Computed values

DFT (r2SCAN) gives CsAgOsO4 [I-4, no. 82] an electron band mass of 1.01 m₀. LMBJ gives Cs3RbNa4Se2Te2 [I4mm, no. 107] an electron band mass of 0.34 m₀. BLYP predicts that Cd3ZnTe4 [R3m] has an electron band mass of 0.06 m₀. DFT (r2SCAN) gives Ga4Al2PSb5 [P3m1] (remark: doubtful: the gap is so narrow that the bands may be inverted) an electron band mass of 0.15 m₀. DFT (PBEsol) predicts that Na2GeClBr3 [Immm] has an electron band mass of 0.15 m₀. HSE06+D3(BJ) gives LiBiOSe [P4/nmm] an electron band mass of 0.24 m₀. DFT (PBEsol) gives AlIn3O4F4 [P3m1, no. 156] an electron band mass of 0.30 m₀. mBEEF predicts that NaAlS2 [R-3m, no. 166] has an electron band mass of 0.43 m₀. HISS gives K2Na2HfTe4 [C222, no. 21] (remark: doubtful) an electron band mass of 1.02 m₀. LAK gives K2ThGeSeS3 [Pm, no. 6] an electron band mass of 0.89 m₀. DFT (r2SCAN) gives LiGeP [P3m1, no. 156] an electron band mass of 0.39 m₀. SCAN+rVV10 predicts that Pb2SeBr2 [R-3m, no. 166] has an electron band mass of 0.28 m₀. BEEF-vdW gives HgZn3S3Se [R3m, no. 160] an electron band mass of 0.10 m₀. DFT (r2SCAN) predicts that BaSn2O3 [Imma, no. 74] has an electron band mass of 0.28 m₀. optB86b-vdW gives MgPtO3 [R3c, no. 161] an electron band mass of 2.02 m₀. hybrid DFT (HSE06) gives CdSnGe2O6 [R3, no. 146] an electron band mass of 0.87 m₀.